Computed values

Q: What does r2SCAN give for intermetallic Co2IrPd2 (#194) (remark: the magnetic order is undecided)?
A: The magnetic moment is 1.09 μ_B/atom.